First-principles data

Calculations on HBr adsorbed on amorphous Si2N2O with 1.7 NH2, 3.4 OH and 3.4 NH per nm² (coverage 0.85 per nm², intact) with RPBE-D3//r²SCAN+rVV10 (remark: not checked against measurements; one small patch, and a learned potential made the glass; the surface is metastable, as it has a lower form; at best metastable, as a reacted form is lower in r2SCAN+rVV10) yield an adsorption energy E_ads (negative = exothermic) of -0.45 eV.
With r2SCAN meta-GGA, we obtain for substitutional Ni on the Mo site at a stacking fault on the (110) plane in MoSi2 (No. 139) (one half-crystal displaced by 1/4[1-11] relative to the other) (remark: not checked against measurements) an E_seg at the site nearest the fault plane, negative for binding of 0.545 eV and an E_seg at the most stable site near the fault, negative for binding of -0.191 eV.
With optB88-vdW//rev-vdW-DF2, we obtain for the loss of one H atom from adsorbed COH to the Ru(0001) surface, leaving CO* and H* (remark: not checked against measurements) a ΔrE for separately adsorbed species of -0.79 eV.
With r²SCAN+rVV10, we obtain for a single Rh adatom on Rh(111) under 3% of biaxial compression (remark: not checked against measurements; the program warned about an electronic state; the slab's magnetism may be an artefact) an activation energy for adatom hopping along the easiest direction of 0.131 eV.
With r²SCAN+rVV10, we obtain for tricarbonyl(trimethylenemethane)ruthenium adsorbed on a full inhibitor layer of 1,3-dimethylimidazol-2-ylidene (bound by IMe → C5H7N2* + ½ H2; 3.4 per nm²), less one molecule per cell, on bare copper(111) (surface cell area 1.48 nm²) a closest O···H contact, O of the molecule to H of an inhibitor of 2.48 Å, an elevation of the precursor's Ru above the highest non-hydrogen atom of the undisturbed layer of 1.5 Å and a net charge of the adsorbed molecule by Bader charge analysis of -0.04 e.
With r²SCAN+rVV10//rev-vdW-DF2, we obtain for the reaction OH* → H* + O* on Mo(111) (remark: not checked against measurements) a ΔrE for separately adsorbed species of -0.64 eV.
With r²SCAN+rVV10//rev-vdW-DF2, we obtain for PF2 on Mo/N-terminated β-Mo2N(001) (remark: the same calculation in rev-vdW-DF2 missed its lab check; some starts fell apart, so it may be short-lived) a formation energy referenced to gas-phase HF, PH3 and H2 of -2.68 eV.
With DFT-LDA, we obtain for zinc-doped anatase TiO2 (8 f.u. cell, 1 Ti → Zn, 1 additional Zn inserted interstitially) (stress-free P1 structure, lowest-energy arrangement identified, parent anatase axes, a ≤ b) (remark: not checked against measurements; includes local shifts around the defects) an average Ti polar off-centering along a of 0.018 Å, a mean Ti polar displacement along the b axis of 0.023 Å and a mean Ti polar displacement ⟨uc⟩ of 0.016 Å.
With r²SCAN+rVV10, we obtain for 6-atom Cu nanocluster on bare Si-Co-Si-terminated CoSi2(111) (lowest-energy structure found, unreacted with the surface) (remark: this method missed its lab check; a larger cell may hold a lower, longer shape) a detachment energy of one atom to an isolated adatom of -0.45 eV.
Calculations on HfCl4 adsorbed on a full inhibitor layer of 1,2-ethanedithiol (bound by ethanedithiol + NH2* → C2H5S2* + NH3; 3.4 per nm²), less one molecule per cell, on amorphous Si3N4 with 4.3 NH2 and 4.3 NH per nm² (1.16 nm² cell) with transition-state theory on HSE06-D3(BJ)//r²SCAN+rVV10 (remark: not checked against measurements; one patch of a glass that a learned potential made; the reference layer relaxed to a lower form; the slab has a lower form; with estimated vibrations) yield an Arrhenius activation energy of molecular desorption at 250 °C of 1.48 eV, a log10 of the molecular desorption rate constant in s⁻¹ at 150 °C of -0.2, a log10 of the molecular desorption rate constant in s⁻¹ at 250 °C of 3.2 and a log10 of the molecular desorption rate constant in s⁻¹ at 350 °C of 5.4.
Calculations on the gas-phase oxidative addition RhH(CO)3 + HCl → RhH2Cl(CO)3 with PW6B95-D3(BJ)//ωB97X-D3(BJ) (remark: the same calculation in ωB97M-V missed its lab check on transition metals' reaction enthalpies) yield a molar reaction enthalpy ΔrH at T = 298 K of -20.1 kJ mol⁻¹.
With transition-state theory on optB88-vdW//r²SCAN+rVV10, we obtain for the reaction C5H9O2* + H2O → tBuCOOH + OH* at a full inhibitor layer of pivalic acid (bound by tBuCOOH + OH* → C5H9O2* + H2O; 2.8 per nm²) on amorphous SiO2 surface with an OH density of 4.1 nm⁻² (supercell area 1.45 nm², p_gas = 10 Pa) (remark: r2SCAN+rVV10 missed its lab check on layers' densities and losses; one patch of a glass that a learned potential made; the slab has a lower form) an Arrhenius activation energy for desorption of the gaseous product at 250 °C of 0.72 eV and a log10 of the first-order rate constant for desorption of the gaseous product in s⁻¹ at 250 °C of 9.7.
Calculations on the reaction Si-H* + HfCl4 → Si-Cl* + HfHCl3 on hydrogen-terminated 4H-SiC(0001) surface with one H bonded to each topmost Si (supercell area 0.98 nm², p_gas = 10 Pa) with transition-state theory on HSE06-D3(BJ)//r²SCAN+rVV10 (remark: r2SCAN+rVV10 missed its lab check on sticking probabilities; on the hexagonally stacked one of this polytype's two terraces; other bonds change too) yield a log10(k_rev/s⁻¹) at 250 °C of 7.5.
With r2SCAN meta-GGA, we obtain for an O atom (bonded to 1 In, 1 Ga and 2 Zn; 2.72 Å from the defect) at interstitial H (charge +1; as a hydroxyl; nearest metals Zn at 2.4 Å, Ga at 2.4 Å, Ga at 2.5 Å, Ga at 2.5 Å and Zn at 2.6 Å) in a-In–Ga–Zn–O with cation ratio In:Ga:Zn = 1:3:6 (remark: such values missed their lab check; a learned potential made the glass; includes a lasting rearrangement of the glass) an oxygen-17 quadrupolar coupling C_Q of 2.28 MHz and a quadrupole asymmetry parameter η of 0.48.
With ωB97M(2)//PBE0-D3(BJ), we obtain for the gas-phase reaction Sn(tfac)2 → Sn(tfac) + tfac (tfac: trifluoroacetylacetonato) (remark: not checked against measurements) a BDE_298 of 377.9 kJ mol⁻¹.
With HSE06 hybrid DFT, we obtain for the v_Si–Se_Si complex in diamond cubic Si (No. 227) (net charge +1, electron spin 1/2, roughly Cs local symmetry) an integrated spin density summed over all Se sites of 0.01 electrons and an integrated spin density summed over all Si sites of 0.99 electrons.
Calculations on an unsupported 0.46-nm-thick nanosheet with (111) faces, made of TiAl (No. 123) (2-atomic-layer film at 300 K, current flow parallel to [1-10], indexed in the four-atom cell setting) with PBEsol on rescaled r²SCAN geometries (remark: not checked against measurements; a lower magnetic state may have been missed) yield a conductance per unit width in the ballistic limit (Fermi energy shifted by -0.2 eV) of 5.03 G₀/nm, a conductance per unit width in the ballistic limit (Fermi energy shifted by -0.1 eV) of 5.15 G₀/nm, a conductance per unit width in the ballistic limit (Fermi energy shifted by +0.1 eV) of 4.59 G₀/nm and a conductance per unit width in the ballistic limit (Fermi energy shifted by +0.2 eV) of 5.36 G₀/nm.
Calculations on the reaction Al(CH3CH(CH2)CH3)(Cp)* → Al(CH3CH(CH2)CH3)* + (Cp)* on Al-terminated Al3Ti(110) with r²SCAN+rVV10//rev-vdW-DF2 (remark: this method puts whole depositions too far uphill) yield a ΔrE for separately adsorbed species of -0.04 eV.
Calculations on gaseous FeCl2(CO)3⁺ (sextet, cation of: tricarbonyldichloroiron) with ωB97X-D3(BJ) (remark: a ground state's spin is unsure) yield a minimum Hirshfeld spin population on a single CO ligand of 0.06 and a highest CO ligand spin population (Hirshfeld) of 0.07.
Calculations on the gas-phase dissociative electron attachment e⁻ + Hf(NH2)3(NMe2) → Hf(NH2)2(NMe2)⁻ + NH2 with ωB97M-V//ωB97X-D3(BJ) (remark: not checked against measurements) yield a reaction threshold energy from thermochemistry at 0 K of 4.42 eV.
With ωB97M-V/SMD//B3LYP-D4 with no outer waters, we obtain for MnCl3(OH)²⁻ (aq) (tetrahedral, sextet) an E_HOMO of -8.505 eV, a LUMO level (possibly a diffuse orbital) of 0.763 eV, a Gibbs energy of solvation in a continuum solvent of -746.1 kJ mol⁻¹ and a μ (center-of-mass origin) of 1.79 D.
Calculations on the reaction [C2H5O]* + Mo(cht)(CO)3 → [C2H5O]Mo(cht)(CO)2* + CO (Mo(cht)(CO)3 = tricarbonyl(cycloheptatriene)molybdenum) at a full inhibitor layer of ethanol (bound by EtOH + OH* → C2H5O* + H2O; 5.4 per nm²) on amorphous Al2O3 with 7.2 OH per nm² (1.11 nm² cell) with ωB97M-V//r²SCAN+rVV10 (remark: not checked against measurements; one patch of a glass that a learned potential made; the slab has a lower form) yield an energy change of reaction from isolated reactants to adsorbed products of 0.73 eV.
With PBEsol on r²SCAN geometries, we obtain for slip by 1/3[2-1-10] on the (0001) plane in ZnO (No. 186) (shuffle-set slip) (remark: not checked against measurements) an unstable stacking-fault energy, relaxed only along the normal of 1079 mJ/m².
Calculations on the electron-induced loss of a singly charged hydrogen cation from gas-phase C2HF5 leaving neutral C2F5 and 2 free electrons (parent molecule: pentafluoroethane) with r²SCAN-D4//ωB97X-D3(BJ) yield a reaction threshold energy from thermochemistry at 0 K of 17.73 eV.